According to HSE06 hybrid DFT, Gd on Cd's site in wurtzite CdS in P63mc (with the pure elements as reservoirs) (remark: the guest's 4f shell is frozen; not checked against measurements) has a ΔHf (EF = E_VBM + Eg/2) of -3.30 eV, a lowest-formation-energy charge state at midgap of 1 e and a formation energy in the +1 charge state with the Fermi level at the valence band maximum of -4.41 eV. At the rev-vdW-DF2 with HSE06 band edges level, the N_Se defect in ordered ZnSe0.25S0.75 in P-43m (ordered structure, atoms exchanged with the bulk elements) (remark: not checked against measurements) shows a ΔHf (EF = E_VBM + Eg/2) of 1.77 eV and a lowest-formation-energy charge state at midgap of -1 e. At the rev-vdW-DF2 with HSE06 band edges level, the Cd_Mg defect in ordered Mg0.125Zn0.875Se in F-43m (ordered structure, atoms exchanged with the bulk elements) (remark: not checked against measurements) shows a ΔHf (EF = E_VBM + Eg/2) of 1.51 eV and a lowest-formation-energy charge state at midgap of 0.00 e. At the rev-vdW-DF2 with HSE06 band edges level, Ce on In's site in InAlP2 in P-4m2 (with the pure elements as reservoirs) (remark: not checked against measurements) shows a ΔHf (EF = E_VBM + Eg/2) of -0.04 eV and a lowest-formation-energy charge state at midgap of 0.00 e. According to rev-vdW-DF2 with HSE06 band edges, F on P's site in Ga3AlP4 in P-43m (an ordered alloy, with the pure elements as reservoirs) (remark: not checked against measurements) has a ΔHf (EF = E_VBM + Eg/2) of -1.30 eV and a lowest-formation-energy charge state at midgap of 0.00 e. According to rev-vdW-DF2 with HSE06 band edges, the Bi_Se defect in antimonselite (antimony triselenide) (4c site, 3 antimony neighbours, average distance 2.87 Å, chemical potentials fixed at the pure-element values) (remark: a lower state may be missing; not checked against measurements) has a ΔHf (EF = E_VBM + Eg/2) of 1.14 eV and a lowest-formation-energy charge state at midgap of 1 e. At the r2SCAN with HSE06 band edges level, K on Sr's site in cubic SrTiO3 in Pm-3m (with the pure elements as reservoirs) (remark: the perfect host is probably unstable at 0 K; not checked against measurements) shows a ΔHf (EF = E_VBM + Eg/2) of 3.67 eV and a lowest-formation-energy charge state at midgap of -1 e. According to rev-vdW-DF2 with HSE06 band edges, vanadium substituting for Sb in stibnite antimony sulfide in Pnma (4c site, 5 sulfur neighbours, average distance 2.70 Å, chemical potentials fixed at the pure-element values) (remark: not checked against measurements) has a ΔHf (EF = E_VBM + Eg/2) of -0.79 eV and a lowest-formation-energy charge state at midgap of 1 e. According to HSE06 hybrid DFT, the C_La defect in cubic lanthana in Ia-3 (24d Wyckoff site, 6-fold oxygen coordination, average distance 2.45 Å, chemical potentials equal to those of the pure elements) (remark: a lower state may be missing; a hybrid suits this metal reservoir poorly; not checked against measurements) has a ΔHf (EF = E_VBM + Eg/2) of 6.90 eV, a lowest-formation-energy charge state at midgap of 1 e, a formation energy in the +1 charge state with the Fermi level at the valence band maximum of 4.43 eV and a formation energy in the -1 charge state with the Fermi level at the valence band maximum of 11.54 eV. At the r2SCAN with HSE06 band edges level, the Re_Zr defect in zircon-type ZrSiO4 (Δμi = 0 for all elements, relative to the elemental phases) (remark: not checked against measurements) shows a ΔHf (EF = E_VBM + Eg/2) of 9.49 eV and a lowest-formation-energy charge state at midgap of 0.00 e. According to r2SCAN with HSE06 band edges, the Zn_Ti defect in rhombohedral BTO (Δμi = 0 for all elements, relative to the elemental phases) (remark: not checked against measurements) has a ΔHf (EF = E_VBM + Eg/2) of 6.62 eV and a lowest-formation-energy charge state at midgap of -2 e. According to r2SCAN with HSE06 band edges, the Rh_In defect in ordered In0.25Al0.75P in P-43m (ordered structure, atoms exchanged with the bulk elements) (remark: not checked against measurements) has a ΔHf (EF = E_VBM + Eg/2) of 1.77 eV and a lowest-formation-energy charge state at midgap of 0.00 e. According to rev-vdW-DF2 with HSE06 band edges, interstitial K in CaF2 in Fm-3m (with the pure elements as reservoirs) (remark: a lower state may be missing; not checked against measurements) has a ΔHf (EF = E_VBM + Eg/2) of 0.49 eV and a lowest-formation-energy charge state at midgap of 1 e. According to rev-vdW-DF2 with HSE06 band edges, the Ag_Ge defect in ordered GeSe0.75S0.25 in P-1 (ordered alloy, site 2i, nearest neighbors S ×1 and Se ×2, mean distance 2.53 Å, μ set to pure-element values) (remark: not checked against measurements) has a ΔHf (EF = E_VBM + Eg/2) of 0.61 eV and a lowest-formation-energy charge state at midgap of -1 e. According to HSE06 hybrid DFT, the Pd_Al defect in ordered In0.125Al0.875N in Cm (ordered alloy, Wyckoff position 2a, coordinated by 4 N at an average distance of 1.91 Å, chemical potentials referenced to the elemental phases) (remark: a hybrid suits this metal reservoir poorly; not checked against measurements) has a ΔHf (EF = E_VBM + Eg/2) of 6.80 eV, a lowest-formation-energy charge state at midgap of -1 e, a formation energy in the +1 charge state with the Fermi level at the valence band maximum of 6.06 eV, a formation energy in the 0 charge state with the Fermi level at the valence band maximum of 6.95 eV, a formation energy in the -1 charge state with the Fermi level at the valence band maximum of 9.07 eV and a formation energy in the -2 charge state with the Fermi level at the valence band maximum of 12.21 eV. At the r2SCAN with HSE06 band edges level, the Cd_Ta defect in ferroelectric SBT (Δμi = 0 for all elements, relative to the elemental phases) (remark: not checked against measurements) shows a ΔHf (EF = E_VBM + Eg/2) of 9.39 eV and a lowest-formation-energy charge state at midgap of -3 e. According to r2SCAN with HSE06 band edges, Ta on Sc's site in cubic Sc2O3 in Ia-3 (on the 24d site with 6 O neighbours at a mean 2.12 Å, with the pure elements as reservoirs) (remark: not checked against measurements) has a ΔHf (EF = E_VBM + Eg/2) of 1.05 eV and a lowest-formation-energy charge state at midgap of 2 e. According to rev-vdW-DF2 with HSE06 band edges, the Si_O defect in β-gallium(III) oxide (Wyckoff position 4i, 3-fold coordinated by Ga at 1.87 Å on average, Δμi = 0 for all elements (elemental references)) (remark: a lower state may be missing; an unsure finite-size correction; not checked against measurements) has a ΔHf (EF = E_VBM + Eg/2) of 2.44 eV and a lowest-formation-energy charge state at midgap of 4 e.